Calculated properties

At the r2SCAN meta-GGA level, TaPd5Al4 (P4/mmm) shows an electrons per atom (filled shells, Ta 5d) of 3.9, a band centre from the Fermi level (filled shells, Ta 5d) of -2.26 eV, an electrons per atom (filled shells, Pd 4d) of 9.3, a band centre from the Fermi level (filled shells, Pd 4d) of -4.19 eV, an electrons per atom (filled shells, Al 3p) of 2.2 and a band centre from the Fermi level (filled shells, Al 3p) of -4.40 eV.
According to r2SCAN+U+rVV10, Cs3Ni2Cl8 (C2) has an electrons per atom (filled shells, Cs 5p) of 6.0, a band centre from the Fermi level (filled shells, Cs 5p) of -6.43 eV, an electrons per atom (filled shells, Ni 3d) of 8.1, a band centre from the Fermi level (filled shells, Ni 3d) of -3.97 eV, an electrons per atom (filled shells, Cl 3p) of 5.6 and a band centre from the Fermi level (filled shells, Cl 3p) of -1.79 eV.
According to r2SCAN meta-GGA, Ge3 La3 Si2 (Cmcm, orthorhombic) has an electrons per atom (filled shells, La 5d) of 2.2, a band centre from the Fermi level (filled shells, La 5d) of -2.31 eV, an electrons per atom (filled shells, La 4f) of 0.2, a band centre from the Fermi level (filled shells, La 4f) of -1.54 eV, an electrons per atom (filled shells, Ge 4s) of 1.3 and a band centre from the Fermi level (filled shells, Ge 4s) of -8.69 eV.
At the r2SCAN meta-GGA level, AgAuZnAl intermetallic (F-43m, cubic) shows an electrons per atom (filled shells, Al 3p) of 3.0 and a band centre from the Fermi level (filled shells, Al 3p) of -4.27 eV.
According to r2SCAN meta-GGA, the magnesium iridium indium germanide Mg4Ir2InGe (P-6m2, hexagonal) has an electrons per atom (filled shells, Ir 5d) of 8.5, a band centre from the Fermi level (filled shells, Ir 5d) of -2.51 eV, an electrons per atom (filled shells, In 5s) of 1.4, a band centre from the Fermi level (filled shells, In 5s) of -6.18 eV, an electrons per atom (filled shells, In 5p) of 2.8 and a band centre from the Fermi level (filled shells, In 5p) of -3.10 eV.
At the r2SCAN meta-GGA level, Ni5InGa2 intermetallic (I4/mmm, tetragonal) shows an electrons per atom (filled shells, Ni 3d) of 8.9, a band centre from the Fermi level (filled shells, Ni 3d) of -1.89 eV, an electrons per atom (filled shells, In 5s) of 1.2, a band centre from the Fermi level (filled shells, In 5s) of -6.81 eV, an electrons per atom (filled shells, In 5p) of 2.4 and a band centre from the Fermi level (filled shells, In 5p) of -3.93 eV.
At the r2SCAN+rVV10 level, Na8 Sb4 Si1 (Fd-3m, cubic) shows an electrons per atom (filled shells, Si 3p) of 2.7, an electrons per atom (filled shells, Sb 5s) of 1.7, a band centre from the valence band top (filled shells, Sb 5s) of -8.18 eV, an electrons per atom (filled shells, Sb 5p) of 4.4 and a band centre from the valence band top (filled shells, Sb 5p) of -1.25 eV.
According to r2SCAN+rVV10, the cesium barium calcium bromide Cs2BaCaBr6 (Pmmn, orthorhombic) has an electrons per atom (filled shells, Cs 5p) of 6.0, a band centre from the valence band top (filled shells, Cs 5p) of -6.72 eV, an electrons per atom (filled shells, Ba 5p) of 6.0, a band centre from the valence band top (filled shells, Ba 5p) of -10.83 eV, an electrons per atom (filled shells, Br 4p) of 5.8 and a band centre from the valence band top (filled shells, Br 4p) of -0.87 eV.
According to r2SCAN meta-GGA, Y8FeGa2 intermetallic (C2/m, monoclinic) has an electrons per atom (filled shells, Ga 4p) of 2.6 and a band centre from the Fermi level (filled shells, Ga 4p) of -1.80 eV.
At the r2SCAN meta-GGA level, Sr3Ag2Sn4 intermetallic (C2/m, monoclinic) shows an electrons per atom (filled shells, Ag 4d) of 9.8, a band centre from the Fermi level (filled shells, Ag 4d) of -4.93 eV, an electrons per atom (filled shells, Sn 5s) of 1.6, a band centre from the Fermi level (filled shells, Sn 5s) of -7.24 eV, an electrons per atom (filled shells, Sn 5p) of 3.4 and a band centre from the Fermi level (filled shells, Sn 5p) of -2.03 eV.
At the r2SCAN meta-GGA level, Ti5Cr intermetallic (Cmmm, orthorhombic) shows an electrons per atom (filled shells, Ti 3d) of 2.9, a band centre from the Fermi level (filled shells, Ti 3d) of -1.11 eV, an electrons per atom (filled shells, Cr 3d) of 5.0 and a band centre from the Fermi level (filled shells, Cr 3d) of -2.21 eV.
According to r2SCAN+rVV10, PdC10N2H10Cl6 (P-1) has an electrons per atom (filled shells, N 2p) of 3.1, a band centre from the valence band top (filled shells, N 2p) of -6.98 eV, an electrons per atom (filled shells, H 1s) of 0.6, a band centre from the valence band top (filled shells, H 1s) of -6.81 eV, an electrons per atom (filled shells, Pd 4d) of 8.8 and a band centre from the valence band top (filled shells, Pd 4d) of -1.36 eV.
At the r2SCAN meta-GGA level, Al1 C2 Ge1 V4 (P-6m2, hexagonal) shows an electrons per atom (filled shells, Ge 4p) of 2.9, a band centre from the Fermi level (filled shells, Ge 4p) of -4.11 eV, an electrons per atom (filled shells, C 2p) of 3.3 and a band centre from the Fermi level (filled shells, C 2p) of -4.68 eV.
According to r2SCAN+rVV10, C14H12CdO7 (Ima2, orthorhombic) has an electrons per atom (filled shells, Cd 4d) of 10, a band centre from the valence band top (filled shells, Cd 4d) of -6.45 eV, an electrons per atom (filled shells, H 1s) of 0.6, a band centre from the valence band top (filled shells, H 1s) of -6.10 eV, an electrons per atom (filled shells, C 2p) of 2.7 and a band centre from the valence band top (filled shells, C 2p) of -4.75 eV.
At the r2SCAN meta-GGA level, Y5Mg8Cu5 intermetallic (Pmma, orthorhombic) shows an electrons per atom (filled shells, Y 4d) of 2.4, a band centre from the Fermi level (filled shells, Y 4d) of -1.62 eV, an electrons per atom (filled shells, Cu 3d) of 9.8 and a band centre from the Fermi level (filled shells, Cu 3d) of -3.18 eV.
At the r2SCAN meta-GGA level, CaAu4Ga4 (P42/nmc) shows an electrons per atom (filled shells, Au 5d) of 9.6, a band centre from the Fermi level (filled shells, Au 5d) of -5.25 eV, an electrons per atom (filled shells, Ga 4s) of 1.3, a band centre from the Fermi level (filled shells, Ga 4s) of -6.64 eV, an electrons per atom (filled shells, Ga 4p) of 2.4 and a band centre from the Fermi level (filled shells, Ga 4p) of -3.83 eV.
At the r2SCAN meta-GGA level, Ta4NiIr intermetallic (I422, tetragonal) shows an electrons per atom (filled shells, Ta 5d) of 4.0, a band centre from the Fermi level (filled shells, Ta 5d) of -2.29 eV, an electrons per atom (filled shells, Ni 3d) of 8.7, a band centre from the Fermi level (filled shells, Ni 3d) of -2.62 eV, an electrons per atom (filled shells, Ir 5d) of 7.8 and a band centre from the Fermi level (filled shells, Ir 5d) of -4.17 eV.
According to r2SCAN+rVV10, C6H4Cl2N2NiO (P2/c) has an electrons per atom (filled shells, Ni 3d) of 8.3, a band centre from the valence band top (filled shells, Ni 3d) of -1.90 eV, an electrons per atom (filled shells, C 2p) of 2.7, a band centre from the valence band top (filled shells, C 2p) of -5.19 eV, an electrons per atom (filled shells, O 2p) of 3.7 and a band centre from the valence band top (filled shells, O 2p) of -6.58 eV.
According to r2SCAN meta-GGA, TaNbFe2 intermetallic (P4/mmm, tetragonal) has an electrons per atom (filled shells, Ta 5d) of 4.0, a band centre from the Fermi level (filled shells, Ta 5d) of -2.78 eV, an electrons per atom (filled shells, Nb 4d) of 4.3, a band centre from the Fermi level (filled shells, Nb 4d) of -2.60 eV, an electrons per atom (filled shells, Fe 3d) of 6.8 and a band centre from the Fermi level (filled shells, Fe 3d) of -2.16 eV.
At the r2SCAN meta-GGA level, ScHfNiPt (F-43m) shows an electrons per atom (filled shells, Pt 5d) of 8.9 and a band centre from the Fermi level (filled shells, Pt 5d) of -4.46 eV.
According to r2SCAN meta-GGA, the francium barium niobium oxide FrBa2Nb3O10 (P4/mmm, tetragonal) has an electrons per atom (filled shells, Ba 5p) of 5.9, a band centre from the valence band top (filled shells, Ba 5p) of -10.16 eV, an electrons per atom (filled shells, Nb 4d) of 2.6, a band centre from the valence band top (filled shells, Nb 4d) of -3.41 eV, an electrons per atom (filled shells, O 2p) of 5.0 and a band centre from the valence band top (filled shells, O 2p) of -2.07 eV.
At the r2SCAN meta-GGA level, Ni15GaAl4 intermetallic (P4/mmm, tetragonal) shows an electrons per atom (filled shells, Al 3p) of 2.4 and a band centre from the Fermi level (filled shells, Al 3p) of -4.36 eV.
At the r2SCAN meta-GGA level, the magnesium gallium oxide Mg6GaO8 (Fm-3m, cubic) shows an electrons per atom (filled shells, Ga 4s) of 0.5, a band centre from the Fermi level (filled shells, Ga 4s) of -5.18 eV, an electrons per atom (filled shells, Ga 4p) of 0.7, a band centre from the Fermi level (filled shells, Ga 4p) of -3.49 eV, an electrons per atom (filled shells, O 2p) of 5.3 and a band centre from the Fermi level (filled shells, O 2p) of -1.97 eV.
At the r2SCAN meta-GGA level, BaLa5Zn4 intermetallic (P4/mmm, tetragonal) shows an electrons per atom (filled shells, Zn 3d) of 9.9 and a band centre from the Fermi level (filled shells, Zn 3d) of -7.15 eV.